Simulation summary

PBEsol run on YVOSe2 (C2/m) (remark: without LO-TO splitting) finished: highest zone-center phonon = 469 cm-1
r2SCAN+SOC run on SrZn3Al4 (P4/mmm) finished: volume = 19.2 Å³/atom
r2SCAN run on CrAs2 (Pnnm) (remark: not the ground state; doubtful: it relaxed to a cell whose proportions differ from the given one's by over 8%) finished: magnetic moment = 0.91 μB/atom
PBE0-1/3 run on GaAl2P2As (P3m1) finished: calculated smallest direct gap = 3.815 eV